Computed values

Crystal	System	Method	Remark	Mean length of the Sb atom's bonds to the host (in the ninth atomic layer) [Å]
hydrogen-covered Si(001) with a (2×1) reconstruction	neutral Sb atom on Si's site, 2.36 nm² cell	r²SCAN+rVV10	a state is metallic, and so sensitive to the k-mesh	2.56